Simulation summary

compound  symmetry  theory  result
ScNi7  Fm-3m  r2SCAN  reflectivity (450 nm) 48 %; reflectivity (550 nm) 62 %; reflectivity (633 nm) 65 %; reflectivity (650 nm) 65 %
La2BiTe  R-3m  r²SCAN+rVV10  calculated Eg 0.0 eV
La4SiBiSe2  P2/m  r²SCAN+rVV10  Re(ε) at 633 nm 6.4; Im(ε) at 633 nm 6.8
Ce2U3O10  P-1  HSE06  magnitude of the largest U magnetic moment within atomic spheres 1.64 μB; magnitude of the largest Ce magnetic moment within atomic spheres 0.54 μB